DFT results

At the r2SCAN on HSE06 geometries level, an interstitial Hf atom in diamond cubic silicon (Fd-3m) (charge 0, spin 1, about C3v symmetry, nucleus: Si with 4 Si at 2.33 to 2.48 Å and 1 Hf at 2.82 Å, 2.82 Å from the atom with the most spin, mean of 3 alike) (remark: the ground state is unsure; sensitive to the k-mesh; the isotropic part lacks core polarization) shows an isotropic ²⁹Si hyperfine coupling a of 1.05 MHz and an axial ²⁹Si hyperfine coupling b (A∥ = a + 2b) of -2.21 MHz.